Simulation summary

## reaction Ru(Me-amd)2(CO)2* → Ru(Me-amd)(CO)2* + Me-amd* on Ru(0001) precovered with 5.0 O per nm², 1.59 nm² cell, Me-amd: N,N'-dimethylacetamidinate
r2SCAN+rVV10//rev-vdW-DF2 results
remark: the same calculation in rev-vdW-DF2 missed its lab check on clean surfaces' barriers; the clean surface was searched harder than the layer
change in apparent activation energy relative to the clean surface, both measured from the gas phase: 1.10 eV